Simulation summary

An O atom (neighbours Zn at 1.96 Å (which has 4 O), Zn at 2.02 Å (4 O), Zn at 2.03 Å (4 O), In at 2.13 Å (5 O)) in amorphous In-Zn-O with In:Zn = 1:3 (undefected host, quenched structure no. 1, broadening width 1 eV, energies corrected to reproduce the experimental peak in ZnO) was studied in LAK with a full core hole on r²SCAN geometries (remark: such values missed their lab check; a learned potential made the glass), where its leading-edge position of the O K-edge XAS at σ_abs = 0.25 Mb equals 531.53 eV, its O K-edge absorption centroid position in the 528–548 eV window equals 538.69 eV, its O K-edge NEXAFS peak position (1st of 4) equals 533.3 eV, its photon energy of O K-edge absorption peak 2 of 4 equals 535.9 eV, its hν at O K-edge XAS peak 3 of 4 equals 539.3 eV and its O K-edge NEXAFS peak position (4th of 4) equals 545.8 eV.
Within rev-vdW-DF2, C2 adsorbed on Ru(0001) with an O precoverage of 3.9 nm⁻² (surface cell area 1.02 nm²) is found to have a Bader charge on the adsorbate (net) of -0.93 e, a change in work function due to adsorption of 0.27 eV and a highest harmonic wavenumber of the adsorbate of 1262 cm-1.
the reaction TiF* + H* → Ti* + HF* on Si-terminated C49-TiSi2(021) (axes a < c < b) was studied in optB88-vdW//rev-vdW-DF2 (remark: this method puts whole depositions too far uphill), where its reaction energy relative to isolated adsorbed species, without coadsorbate interactions equals 2.43 eV.
A surface Ti atom (bonded to 5 N, and to S of the adsorbate; 0.1 Å below the adsorbate-free surface's top heavy atom) beside intact adsorbed EtSH on clean TiN(100) (adsorbed at an areal density of 0.86/nm²) was studied in RPBE ΔSCF on r²SCAN+rVV10 geometries (remark: its lab check passed, but had no case like this; its calibration, in a metal, may not carry over), where its Ti 2p3/2 binding energy (referenced to the Fermi level, calibrated to one measured line) equals 454.81 eV.
Within HSE06 on r²SCAN+rVV10 geometries, an antiparallel bilayer of CdI2-type PbCl2 on InSe in AbbA CbA stacking (sites lettered from the bottom, anions in capitals, strained to a common lattice) (remark: not checked against measurements) is found to have an E_VBM relative to the top-surface vacuum level, at k = Γ + 0.19(K − Γ) of -6.283 eV, a projected weight of the highest-energy valence band state on layer 1 from the bottom of 96 %, a projected weight of the highest-energy valence band state on layer 2 from the bottom of 4 %, a CBM at Γ vs. vacuum (top surface) of -4.212 eV, a CBM weight on layer 1 from the bottom of 91 % and a CBM weight on layer 2 from the bottom of 9 %.
Within r²SCAN+rVV10, the reaction BH3(g) → BH2* + H* (dissociative adsorption) at two neighbouring rebonded atoms at a step's foot (bare Ge and bare Ge) on stepped silicon (001)-(2×1) surface, rebonded SB edge structure, all other surface sites capped by H (4.73 nm² surface cell) is found to have a ΔZPE of reaction (separated reactants → product) of 0.07 eV.
Within PBE0-D3(BJ), gaseous SiCl2 is found to have a Si–Cl distance of 2.08 Å.
V_OH defect (one H inside an O vacancy) in a-In-Ga-Zn-O with In:Ga:Zn = 3:1:2 (averaged across sites) was studied in HSE06 (relaxed in HSE06) + transition-state theory with r²SCAN prefactors (remark: a learned potential made the glass; not checked against measurements; in r2SCAN it would probably ionise first at some sites), where its base-10 logarithm of the transition-state-theory rate (per second) for metal-bound H to hydroxyl conversion over the lowest barrier, q = +1, 100 °C equals -2.6, its base-10 logarithm of the transition-state-theory rate (per second) for metal-bound H to hydroxyl conversion over the lowest barrier, q = +1, 250 °C equals 1.9 and its base-10 logarithm of the transition-state-theory rate (per second) for metal-bound H to hydroxyl conversion over the lowest barrier, q = +1, 400 °C equals 4.5.